{"formula": "the reaction Al(acac)I* → Al(acac)* + I* on Al/Cu-terminated θ-CuAl2(101)", "case": "acac: acetylacetonate", "xc": "optB88-vdW//rev-vdW-DF2", "remark": "this method puts whole depositions too far uphill", "reaction energy with each species adsorbed separately [eV]": 0.51}
{"formula": "sp²-bonded amorphous phase of BN", "case": "reaction B-N + H2S → B-SH + H-N of one molecule with one B-N bond, at one 1.42 Å bond picked as typical, with the attacked B bonded to 3 N, and the leaving N to 3 B at angles of 102° and 115° to the bond", "xc": "rev-vdW-DF2 on r2SCAN+rVV10 geometries", "remark": "the same calculation in r2SCAN+rVV10 missed its lab check on reaction energies; the glass is a bond-switching model; the attacked bond doesn't fully break", "reaction energy ΔE referenced to the isolated molecule and the bare glass, negative if favorable [eV]": 0.69}
{"formula": "*CH2CHCHO + *O → *CH2CHCO + *OH on Ni(111)", "xc": "rev-vdW-DF2", "remark": "not checked against measurements", "reaction energy with each species adsorbed separately [eV]": 0.19}
{"formula": "SiF3I* → SiF3* + I* step on ZrSi2(021) with Si termination and axes c < a < b", "xc": "RPBE//rev-vdW-DF2", "remark": "not checked against measurements", "reaction energy with each species adsorbed separately [eV]": -1.42}
{"formula": "reaction Mo((CH3)3CN)2* → Mo((CH3)3CN)* + (CH3)3CN* on Mo/Si-terminated tetragonal MoSi2(110)", "xc": "RPBE//rev-vdW-DF2", "remark": "this method puts whole depositions too far uphill", "reaction energy with each species adsorbed separately [eV]": 0.62}
{"formula": "porous organosilicate glass (SiCOH) with two methyl groups to three Si (modelled as Si27C18O45H54)", "case": "reaction Si-O + CH3OH → Si-OCH3 + H-O of one molecule with one Si-O bond, at one 1.61 Å bond picked for a low transition state, with the attacked Si bonded to 4 O, and the leaving O to 2 Si at an angle of 148° to the bond", "xc": "r2SCAN on r2SCAN+rVV10 geometries", "remark": "the same calculation in r2SCAN+rVV10 missed its lab check on reaction energies; the glass is a bond-switching model", "reaction energy ΔE referenced to the isolated molecule and the bare glass, negative if favorable [eV]": -0.02}
{"formula": "GaF3(01-12) at its fivefold site", "case": "ligand transfer F* + SiCl4 → Cl* + SiFCl3, which hands Cl to a top Ga atom (originally bonded to 5 F; already with 1 Cl in place of as many F), 2.01 nm² cell", "xc": "r2SCAN+rVV10", "remark": "not checked against measurements; other bonds change too; the ligand ends on another atom", "energy change of reaction, separated reactants to products after desorption [eV]": -0.91, "E_des of the gaseous product [eV]": 0.36}
{"formula": "bond scission in SiH3N(CH3)2* giving N(CH3)2* and SiH3* on the Si-terminated (10-12) facet of TaSi2 bearing 11.8 Si adatoms per nm²", "case": "1.53 nm² cell", "xc": "r2SCAN+rVV10//rev-vdW-DF2", "remark": "not checked against measurements", "reaction energy with each species adsorbed separately [eV]": -0.74}
{"formula": "the reaction Al(N(CH3)3)* → Al* + N(CH3)3* on Rh(111) precovered with 9.9 AlCl per nm²", "case": "1.01 nm² cell", "xc": "RPBE//rev-vdW-DF2", "remark": "this method puts whole depositions too far uphill; the surface itself rearranges; the layer rearranges into a higher form than its reference, and a lower one may exist; an adsorbed state may be short-lived", "reaction energy with each species adsorbed separately [eV]": -0.53}
{"formula": "a-SiOCN containing 11 at.% H (Si40O40N18C10H14 cell)", "case": "reaction Si-C + H2S → Si-SH + H-C of one molecule with one Si-C bond, at one 1.88 Å bond picked as typical, with the attacked Si bonded to 2 O, 1 N and 1 C, and the leaving C to 4 Si at angles of 105°, 111° and 122° to the bond", "xc": "r2SCAN on r2SCAN+rVV10 geometries", "remark": "the same calculation in r2SCAN+rVV10 missed its lab check on reaction energies; the glass is a bond-switching model", "reaction energy ΔE referenced to the isolated molecule and the bare glass, negative if favorable [eV]": 1.11}
{"formula": "unpassivated GaP(110) surface", "case": "etch step (*Cl)(*PCl)GaCl2 → the surface without it + GaCl3(g) (GaCl3 leaving; once the site has reacted with 3 Cl2), 1.25 nm² cell", "xc": "ωB97M-V//r2SCAN+rVV10", "remark": "not checked against measurements", "ΔE_rxn including desorption of the products [eV]": 1.26}
{"formula": "fluorinated α-Al2O3(1-102), with 8.2 terminal F and 8.2 bridging F per nm²", "case": "etch step *AlF3 + *O + HF(g) + HF(g) → *AlF3-F + *O-H + HF(g), where F is shared with Al (HF splitting its H-F bond over AlF3 and O, with a second HF as the proton's relay), 1.22 nm² cell", "xc": "rev-vdW-DF2//r2SCAN+rVV10", "remark": "not checked against measurements; the surface is metastable, as it has a lower form", "energy change of reaction, separated reactants to products after desorption [eV]": -1.25}
{"formula": "CH2N(ads) → CH2(ads) + N(ads) on Ti5Si3(0001) with mixed Si/Ti termination", "xc": "RPBE//rev-vdW-DF2", "remark": "not checked against measurements; the program warned about an electronic state; an adsorbed atom has sunk below the surface", "reaction energy with each species adsorbed separately [eV]": -2.32}
{"formula": "the reaction CH3NH2* → CH2NH2* + H* on Al/Ru-terminated RuAl(110)", "xc": "RPBE//rev-vdW-DF2", "remark": "not checked against measurements", "reaction energy with each species adsorbed separately [eV]": 0.07}
{"formula": "H-covered 3C-SiC(001) 2×1 surface", "case": "reaction Cl(g) + H* → HCl(g) (abstraction by a radical) at a surface Si atom, 1.52 nm² cell", "xc": "RPBE//r2SCAN+rVV10", "remark": "not checked against measurements; the path is probably at a poor site", "energy change on going from the separated reactants to the separated products [eV]": -0.95, "product-complex energy relative to the separated reactants (products adsorbed, not yet desorbed) [eV]": -1.00, "product desorption energy [eV]": 0.05}
{"formula": "reaction Al(N(CH3)2)2(Me-amd)* → Al(N(CH3)2)2* + Me-amd* on Al-terminated NiAl(100)", "case": "Me-amd: N,N'-dimethylacetamidinate", "xc": "RPBE//rev-vdW-DF2", "remark": "this method puts whole depositions too far uphill", "reaction energy with each species adsorbed separately [eV]": -0.41}